Computed values

According to HSE06, Ir incorporated on the Co sublattice (IrCo) in CoMn3 (Pm-3m) (1 of 8 replaced) (remark: doubtful) has an electronic density of states near the Fermi level (within about 0.4 eV) of 0.762 states/eV per atom.

According to r2SCAN+rVV10, Mn substituting for Cu in Ti2Pt2NiCuAl2 (P-4m2) (1 in 4) has an electronic density of states near the Fermi level (within about 0.4 eV) of 0.521 states/eV per atom.

At the r2SCAN+D3(BJ)+SOC level, a neutral La vacancy (site 3 of 5) in MgLa14Bi (P4/mmm) (32-atom cell) shows an electronic density of states near the Fermi level (within about 0.4 eV) of 1.414 states/eV per atom.

At the optB86b-vdW level, a neutral vacancy on the Mg sublattice (VMg) in In3Pd4Mg (I4/mmm) (32-atom supercell) shows an electronic density of states near the Fermi level (within about 0.4 eV) of 0.382 states/eV per atom.

At the HISS level, Li incorporated on the Pd sublattice (LiPd) (site 2 of 4) in Pd9Hf2Mg (P4/mmm) (1 of 18 replaced) shows an electronic density of states near the Fermi level (within about 0.4 eV) of 0.168 states/eV per atom.

According to rSCAN, W incorporated on the Nb sublattice (W_Nb) in V2Nb (Fd-3m) (1 of 8 replaced) has an electronic density of states near the Fermi level (within about 0.4 eV) of 1.190 states/eV per atom.

At the r²SCAN level, Co substituting for Fe (site 4 of 4) in Fe4PtPd2Ni3 (P4mm) (12.5% Co) shows an electronic density of states near the Fermi level (within about 0.4 eV) of 0.767 states/eV per atom, a spin polarization near EF of -55.87 %, a net spin magnetic moment per cell of 29.29 μB and a highest spin moment of any atom of 3.177 μB.

According to SG4, Rh4YCaGe4 (P4/mmm) has an electronic density of states near the Fermi level (within about 0.4 eV) of 0.438 states/eV per atom.

According to HSE06, W incorporated on the Sc sublattice (WSc) in NbSc2Si2 (P4/mbm) (1 of 12 replaced) has an electronic density of states near the Fermi level (within about 0.4 eV) of 0.511 states/eV per atom.

At the PBEsol level, a neutral Mg antisite on the Fe site (MgFe) in Ga3FeMg2 (P63/mmc) (36-atom supercell) shows an electronic density of states near the Fermi level (within about 0.4 eV) of 0.505 states/eV per atom, a spin polarization near EF of -24.26 %, a net spin magnetic moment per cell of 5.182 μB and a highest spin moment of any atom of 1.263 μB.

According to PBEsol, a neutral vacancy on the Sc sublattice (VSc) in Ga2Ru2Sc (P4/mbm) (30-atom supercell) has an electronic density of states near the Fermi level (within about 0.4 eV) of 0.500 states/eV per atom.

According to SOGGA, Ga incorporated on the Al sublattice (GaAl) (next to 10 Al and 3 Co) in Al5Co2 (P63/mmc) (1 of 20 replaced) has an electronic density of states near the Fermi level (within about 0.4 eV) of 0.288 states/eV per atom.

At the r2SCAN+SOC level, Ag2SrBa2 (P4/mbm) shows an electronic density of states near the Fermi level (within about 0.4 eV) of 0.762 states/eV per atom.

At the optPBE-vdW level, GaCu6Mn (Amm2) shows an electronic density of states near the Fermi level (within about 0.4 eV) of 0.418 states/eV per atom and a highest spin moment of any atom of 3.533 μB.

According to PBEsol, Re incorporated on the Nb sublattice (ReNb) in Nb3S4 (P63/m) (1 of 12 replaced) has an electronic density of states near the Fermi level (within about 0.4 eV) of 0.327 states/eV per atom.

According to BEEF-vdW, Ni substituting for Co (11-fold site) in MnCo5Ge3 (P63/mcm) (1 in 20) (remark: not the ground state; doubtful: the cells may differ in a second way, such as a distortion that only some of them made, so their differences needn't come from the stated change) has an electronic density of states near the Fermi level (within about 0.4 eV) of 1.000 states/eV per atom, a spin polarization near EF of -30.51 % and a net spin magnetic moment per cell of 22.82 μB.